Simulation summary

formula  space group  functional  lowest optical phonon at the zone centre (negative if imaginary) [cm⁻¹]
Ga5 N1 P4  R3m  GFN1-xTB (tight binding)  49.78